r2SCAN+rVV10 predicts that monoclinic CdAl2SiN4 (Pc, no. 7) has a net magnetization of 0.00 μ_B/atom.
r2SCAN meta-GGA gives monoclinic Mg2HgZnSb4 (Pc, no. 7) a net magnetization of 0.00 μ_B/atom.
r2SCAN+rVV10 predicts that orthorhombic OsAlP (Aea2, no. 41) has a net magnetization of 0.00 μ_B/atom.
r2SCANh gives monoclinic Pb3W2O9 (C2, no. 5) a net magnetization of 0.00 μ_B/atom.
r2SCAN+U gives LTT Nd2NiO4 (remark: 4f moments left out) a net magnetization of 0.00 μ_B/atom.
r2SCAN+D4 predicts that orthorhombic Sb2TeSe2 (Pnma, no. 62) has a net magnetization of 0.00 μ_B/atom.
r2SCAN+rVV10 gives triclinic Cd2In6Sn2AsP9 (P1, no. 1) a net magnetization of 0.00 μ_B/atom.
optB88-vdW predicts that hexagonal Ta3Nb3Te8 (P-6, no. 174) has a net magnetization of 0.00 μ_B/atom.
HSE06 hybrid DFT predicts that tetragonal CuBe2BSe4 (I-42m, no. 121) has a net magnetization of 0.00 μ_B/atom.
r2SCAN meta-GGA predicts that rhombohedral YHf2N2 (R-3m, no. 166) has a net magnetization of 0.00 μ_B/atom.
r2SCAN meta-GGA gives rhombohedral Zr6TaN7 (R-3, no. 148) a net magnetization of 0.00 μ_B/atom.
r2SCAN meta-GGA predicts that orthorhombic Ag2Au (Immm, no. 71) has a net magnetization of 0.00 μ_B/atom.
r2SCAN meta-GGA predicts that monoclinic LiSbO2 (C2/c, no. 15) has a net magnetization of 0.00 μ_B/atom.
r2SCAN meta-GGA predicts that PdAg6Sn4Si6As12 (I-43m) has a net magnetization of 0.00 μ_B/atom.
r2SCAN meta-GGA predicts that trigonal Ti3Al7C2 (P-3m1, no. 164) has a net magnetization of 0.00 μ_B/atom.
r2SCAN meta-GGA predicts that Sr3SnS4 (I-43m) has a net magnetization of 0.00 μ_B/atom.
r2SCAN+rVV10 gives trigonal AuScTe2 (P-3m1, no. 164) a net magnetization of 0.00 μ_B/atom.
rev-vdW-DF2 gives cubic Tl2Pb2O3 (I213, no. 199) a net magnetization of 0.00 μ_B/atom.
r2SCAN+rVV10 predicts that rhombohedral KSnSb (R-3m, no. 166) has a net magnetization of 0.00 μ_B/atom.
GGA-PBEsol gives triclinic Rb4La2BiSbF16 (P1, no. 1) a net magnetization of 0.00 μ_B/atom.
r2SCAN+rVV10 gives tetragonal Tl2In2Ga2Te9 (P-4, no. 81) a net magnetization of 0.00 μ_B/atom.
r2SCAN meta-GGA predicts that CuGaTeS (Cc) has a net magnetization of 0.00 μ_B/atom.
r2SCAN meta-GGA gives monoclinic Y4NbN5 (C2/m, no. 12) a net magnetization of 0.00 μ_B/atom.
r2SCAN meta-GGA gives rhombohedral LiDy2NbO6 (R3, no. 146) (remark: 4f moments left out) a net magnetization of 0.00 μ_B/atom.